Simulation summary

crystal, space group, system, functional, remark, highest phonon wavenumber at q = 0 (without LO–TO splitting) [cm^-1]
tetragonal Ba2Sr2P2O, I4/mmm, +1% biaxial strain in the (001) plane, DFT-PBEsol, without LO-TO splitting, 322
Sc2InY2N5, C2/m, -, PET-OMAD-S (machine-learned potential), without LO-TO splitting, 586